First-principles data

Formula  Space group  System  Functional  Remark  Shortest distance from Hg to its first shell of neighbours [Å]  Longest distance from Hg to its first shell of neighbours [Å]
Na2HgO2  I4/mmm  biaxially strained by -3% in the (001) plane  PBEsol  doubtful  1.976  1.976